Calculated properties

Calculations on triclinic Hf3 N6 Ti2 Zr1 (P-1, #2) with r²SCAN yield a longest distance from N to its first shell of neighbours of 2.266 Å.